{"formula": "dissociation of adsorbed CH3C(C)CC(CH)CH2 into adsorbed CH2C(C)CC(CH)CH2 and H on Ru(10-15)", "xc": "r2SCAN+rVV10//rev-vdW-DF2", "remark": "not checked against measurements", "ΔE_rxn (species adsorbed separately) [eV]": -0.49}
{"formula": "the reaction MoOCl3* → MoOCl2* + Cl* on Mo(321)", "xc": "RPBE//rev-vdW-DF2", "remark": "this method puts whole depositions too far uphill", "ΔE_rxn (species adsorbed separately) [eV]": -0.92}
{"formula": "clean (110) surface of tungsten", "case": "reaction MoCl5 → MoCl4* + Cl* at a full inhibitor layer of dichlorodimethylsilane (bound by SiMe2Cl2 → SiC2H6* + 2 Cl*; 2.0 per nm²), A = 1.48 nm² per cell", "xc": "rev-vdW-DF2//r2SCAN+rVV10", "remark": "not checked against measurements; the inhibitors move aside, over an unknown barrier", "final-state energy with products adsorbed, relative to reactants at infinite separation [eV]": -3.78}
{"formula": "Si(111) with one H on each top Si atom", "case": "etch step (*Si)GeF3 + F(g) → *Si• + GeF4(g) (F• breaking the last Ge-Si back bond, from the Ge side), surface area of 1.15 nm² per cell", "xc": "r2SCAN+rVV10", "remark": "not checked against measurements", "overall reaction energy, separated reactants to separated products [eV]": -2.20}
{"formula": "compacted amorphous SiO2", "case": "reaction Si-O + H2O → Si-OH + H-O of one molecule with one Si-O bond, one bond selected for low E_product, r = 1.64 Å, θ(Si–O–Si) = 123°, nearest neighbors of attacked Si: 4 O, of leaving O: 2 Si", "xc": "rev-vdW-DF2 on r2SCAN+rVV10 geometries", "remark": "the same calculation in r2SCAN+rVV10 missed its lab check on reaction energies; the glass is a bond-switching model", "ΔE_rxn (vs. free molecule + empty glass, negative = favourable) [eV]": -0.57}
{"formula": "the reaction SiClF2* → SiF2* + Cl* on Si-terminated C49-TiSi2(021) (axes a < c < b)", "xc": "optB88-vdW//rev-vdW-DF2", "remark": "not checked against measurements", "ΔE_rxn (species adsorbed separately) [eV]": -0.37}
{"formula": "dissociation of adsorbed CH3C(CH3)NC(CH3)(O)O into adsorbed CH3C(CH3)NC(CH3)O and O on Cu(111)", "xc": "rev-vdW-DF2", "remark": "not checked against measurements", "ΔE_rxn (species adsorbed separately) [eV]": -0.07}
{"formula": "scission of surface-bound CCO into surface-bound CO and a carbon adatom on Rh(111)", "xc": "optB88-vdW//rev-vdW-DF2", "remark": "not checked against measurements", "ΔE_rxn (species adsorbed separately) [eV]": -0.66}
{"formula": "bare TiN(100) slab", "case": "reaction MoOCl4 → MoOCl3* + Cl*, A = 1.16 nm² per cell", "xc": "RPBE//r2SCAN+rVV10", "remark": "not checked against measurements; other bonds change too", "final-state energy with products adsorbed, relative to reactants at infinite separation [eV]": -3.50}
{"formula": "amorphous Si3N4, surface groups: 4.3 NH2/nm² + 4.3 NH/nm²", "case": "reaction [C2H2N3]* + Ru(tmm)(CO)3 → [C2H2N3]Ru(tmm)(CO)2* + CO (Ru(tmm)(CO)3 = tricarbonyl(trimethylenemethane)ruthenium) at a full inhibitor layer of 1,2,4-triazole (bound by triazole + NH2* → C2H2N3* + NH3; 3.4 per nm²), less one molecule per cell,, A = 1.16 nm² per cell", "xc": "rev-vdW-DF2//r2SCAN+rVV10", "remark": "not checked against measurements; its edge-sharing tetrahedra may be unusually reactive; one patch of a glass that a learned potential made; the separated products may be too high; the slab has a lower form", "overall reaction energy, separated reactants to separated products [eV]": 0.47}
{"formula": "*IrF6 + *Al → *IrF5 + *AlF on Ir(111)", "xc": "r2SCAN+rVV10//rev-vdW-DF2", "remark": "this method puts whole depositions too far uphill", "ΔE_rxn (species adsorbed separately) [eV]": -3.24}
{"formula": "OH-terminated amorphous HfO2 (6.7 OH nm⁻²)", "case": "reaction O-[C6H11]* + Hf(NMe2)4 → O-Hf(NMe2)3* + [C6H11]NMe2 (Hf(NMe2)4 = tetrakis(dimethylamido)hafnium) at a full inhibitor layer of 3-hexyne (bound by hexyne + H* → C6H11*; 2.5 per nm²), A = 1.19 nm² per cell", "xc": "HSE06-D3(BJ)//r2SCAN+rVV10", "remark": "not checked against measurements; one patch of a glass that a learned potential made; the separated products may be too high", "overall reaction energy, separated reactants to separated products [eV]": -0.50}